Within BEEF-vdW on rescaled rev-vdW-DF2 geometries, one Cu atom filling a monovacancy 5.2 Å beneath the Rh(110) surface (remark: the same calculation in rev-vdW-DF2 missed its lab check on pure metals) is found to have a substitutional formation energy E_form (Cu supplied by solid copper, Rh removed to solid rhodium) of 0.24 eV. Ir on Zr's site in amorphous Ni50Zr50 (mean over sites) was studied in RPBE on r2SCAN geometries (remark: not checked against measurements; a learned potential made the glass; only 2 sites gave a value), where its formation energy of the substitutional atom, bulk Ir and Zr references equals -0.72 eV. a tetragonal MoSi2(112) slab with one atom of its terminating Si plane replaced by Br (Br does not stay on-site when relaxed) was studied in r2SCAN+rVV10 on rescaled rev-vdW-DF2 geometries (remark: the same calculation in rev-vdW-DF2 missed its lab check on pure metals; metastable, as the impurity lies lower away from the site), where its substitutional formation energy E_f (μ_Br from gaseous HBr minus 1/2 H2, μ_Si from bulk solid Si) equals -0.39 eV and its solute segregation energy (zero at the corresponding site 4.4 Å deep, negative where this site is more stable) equals -4.44 eV. Within rev-vdW-DF2, one Ru atom filling a monovacancy 4.5 Å beneath the Ti(0001) surface (remark: this method missed its lab check on pure metals; magnetic, but relaxed without spin) is found to have a substitutional formation energy E_form (Ru supplied by solid ruthenium, Ti removed to solid titanium) of -0.58 eV. Within RPBE on rescaled rev-vdW-DF2 geometries, the I_Si defect 3.5 Å beneath the Ni-terminated (100) surface of δ-Ni2Si (cell edges b₀ < a₀ < c₀, I sits off the site in the optimized structure) (remark: the same calculation in rev-vdW-DF2 missed its lab check on pure metals; the clean slab may be magnetic; a host atom moved far off its site) is found to have a substitutional formation energy E_f (μ_I from gaseous HI minus 1/2 H2, μ_Si from bulk solid Si) of 4.03 eV. B in place of one Nb atom 1.2 Å below the Si-terminated NbSi2(10-12) surface (B relaxes off the site) was studied in RPBE on rescaled rev-vdW-DF2 geometries (remark: the same calculation in rev-vdW-DF2 missed its lab check on pure metals; metastable, as the impurity lies lower away from the site), where its substitutional impurity formation energy (μ_B set by gaseous BH3 minus 3/2 H2, μ_Nb by bulk solid Nb) equals 2.50 eV. Within r²SCAN, Pt-for-Ti substitution in amorphous Ti42C17N41 (average over sites) (remark: not checked against measurements; a learned potential made the glass) is found to have a formation energy of the substitutional atom, bulk Pt and Ti references of 4.19 eV. Within rev-vdW-DF2, Cu_Al in Al3Ta(110) (Al termination, depth 5.3 Å) (remark: this method missed its lab check on pure metals) is found to have a substitutional formation energy E_form (Cu supplied by solid copper, Al removed to solid aluminum) of 0.50 eV. N_Al in NiAl(100) (Al-terminated, top-plane site) (N does not stay on-site when relaxed) was studied in RPBE on rescaled rev-vdW-DF2 geometries (remark: the same calculation in rev-vdW-DF2 missed its lab check on pure metals; the clean slab may be magnetic; metastable, as the impurity lies over 1 eV lower away from the site), where its substitutional impurity formation energy (μ_N set by gaseous NH3 minus 3/2 H2, μ_Al by bulk solid Al) equals 2.89 eV. Within r2SCAN+rVV10 on rescaled rev-vdW-DF2 geometries, Mo in place of one Ti atom 1.3 Å below the Al-terminated γ-TiAl(110) surface (indices of the four-atom cell) (remark: the same calculation in rev-vdW-DF2 missed its lab check on pure metals; the slab may have a lower magnetic state) is found to have a substitutional formation energy E_form (Mo supplied by solid molybdenum, Ti removed to solid titanium) of 0.36 eV and a solute segregation energy (zero at the corresponding site 4.2 Å deep, negative where this site is more stable) of 0.06 eV. Ru in place of one Ti atom in the top plane of the Si/Ti-terminated C54-TiSi2(131) surface (a < b < c setting) was studied in RPBE on rescaled rev-vdW-DF2 geometries (remark: the same calculation in rev-vdW-DF2 missed its lab check on pure metals), where its substitutional formation energy E_form (Ru supplied by solid ruthenium, Ti removed to solid titanium) equals -0.53 eV and its solute segregation energy (zero at the corresponding site 4.6 Å deep, negative where this site is more stable) equals -0.77 eV. Mo in place of one Si atom 1.4 Å below the Si-terminated NiSi2(111) surface was studied in RPBE on rescaled rev-vdW-DF2 geometries (remark: the same calculation in rev-vdW-DF2 missed its lab check on pure metals), where its substitutional formation energy E_form (Mo supplied by solid molybdenum, Si removed to solid silicon) equals 1.22 eV and its solute segregation energy (zero at the corresponding site 4.6 Å deep, negative where this site is more stable) equals 0.55 eV. Hf_Cu in the outermost atomic layer of Cu(111) was studied in RPBE on rescaled rev-vdW-DF2 geometries (remark: the same calculation in rev-vdW-DF2 missed its lab check on pure metals), where its substitutional formation energy E_form (Hf supplied by solid hafnium, Cu removed to solid copper) equals 0.39 eV and its solute segregation energy (zero at the corresponding site 4.1 Å deep, negative where this site is more stable) equals 0.12 eV. Within r2SCAN+rVV10 on rescaled rev-vdW-DF2 geometries, nitrogen incorporated substitutionally at one lattice site 4.0 Å into ferromagnetic nickel from its (111) surface (N does not stay on-site when relaxed) (remark: the same calculation in rev-vdW-DF2 missed its lab check on pure metals) is found to have an E_f(N_Ni) vs. NH3(g) − 3/2 H2(g) and FM solid Ni of 3.03 eV. Within rev-vdW-DF2, a single P_Ru defect in the first atomic layer of Al/Ru-terminated RuAl(110) (remark: this method missed its lab check on pure metals) is found to have a substitutional impurity formation energy (μ_P set by gaseous PH3 minus 3/2 H2, μ_Ru by bulk solid Ru) of -1.13 eV and a solute segregation energy (zero at the corresponding site 4.2 Å deep, negative where this site is more stable) of -1.79 eV. the Mo_Al defect 2.2 Å beneath the Al/Ir-terminated (110) surface of IrAl was studied in rev-vdW-DF2 (remark: this method missed its lab check on pure metals), where its substitutional formation energy E_form (Mo supplied by solid molybdenum, Al removed to solid aluminum) equals 2.52 eV and its solute segregation energy (zero at the corresponding site 4.4 Å deep, negative where this site is more stable) equals -0.89 eV. As in place of one Si atom in the top plane of the Si-terminated MnP-type RhSi(011) surface (lattice parameters b < a < c) was studied in r2SCAN+rVV10 on rescaled rev-vdW-DF2 geometries (remark: the same calculation in rev-vdW-DF2 missed its lab check on pure metals), where its substitutional impurity formation energy (μ_As set by gaseous AsH3 minus 3/2 H2, μ_Si by bulk solid Si) equals -0.69 eV and its solute segregation energy (zero at the corresponding site 4.2 Å deep, negative where this site is more stable) equals -0.76 eV. O_Si in Mo3Si(110) (Si termination, depth 3.2 Å) (O does not stay on-site when relaxed) was studied in r2SCAN+rVV10 on rescaled rev-vdW-DF2 geometries (remark: the same calculation in rev-vdW-DF2 missed its lab check on pure metals), where its E_f(O_Si) referenced to H2O(g) − H2(g) and solid Si equals 4.12 eV. one Sb atom filling a monovacancy 2.1 Å beneath the Mo(110) surface was studied in r2SCAN+rVV10 on rescaled rev-vdW-DF2 geometries (remark: the same calculation in rev-vdW-DF2 missed its lab check on pure metals), where its substitutional impurity formation energy (μ_Sb set by gaseous SbH3 minus 3/2 H2, μ_Mo by bulk solid Mo) equals -0.43 eV and its solute segregation energy (zero at the corresponding site 4.4 Å deep, negative where this site is more stable) equals 0.26 eV. Ti on W's site in amorphous WSi2 (mean over sites) was studied in PBEsol on r2SCAN geometries (remark: not checked against measurements; a learned potential made the glass), where its formation energy of the substitutional atom, bulk Ti and W references equals -1.01 eV. one Ta atom filling a single Ti vacancy 1.3 Å beneath the Al-terminated (110) facet of Al3Ti was studied in r2SCAN+rVV10 on rescaled rev-vdW-DF2 geometries (remark: the same calculation in rev-vdW-DF2 missed its lab check on pure metals), where its substitutional formation energy E_form (Ta supplied by solid tantalum, Ti removed to solid titanium) equals 0.16 eV and its solute segregation energy (zero at the corresponding site 4.0 Å deep, negative where this site is more stable) equals -0.05 eV. Within r2SCAN+rVV10 on rescaled rev-vdW-DF2 geometries, the Ge_Co defect 0.1 Å beneath the Co/Si-terminated (100) surface of CoSi (remark: the same calculation in rev-vdW-DF2 missed its lab check on pure metals; the slab may have a lower magnetic state; the clean slab may be magnetic) is found to have a reaction energy for substituting Ge for Co, consuming solid Ge and forming ferromagnetic solid Co of 0.35 eV. Within r2SCAN+rVV10 on rescaled rev-vdW-DF2 geometries, Si in place of one Ti atom 5.1 Å below the Si/Ti-terminated Ti5Si3(0001) surface (Si does not stay on-site when relaxed) (remark: the same calculation in rev-vdW-DF2 missed its lab check on pure metals; the slab may have a lower magnetic state) is found to have a substitutional formation energy E_form (Si supplied by solid silicon, Ti removed to solid titanium) of 2.50 eV. Within BEEF-vdW on rescaled rev-vdW-DF2 geometries, one Co atom filling a monovacancy 3.8 Å beneath the Ir(100) surface (remark: the same calculation in rev-vdW-DF2 missed its lab check on pure metals; the real surface reconstructs, unlike this one) is found to have a substitutional incorporation energy of Co from its ferromagnetic elemental solid, with the displaced Ir placed in solid Ir of 0.19 eV.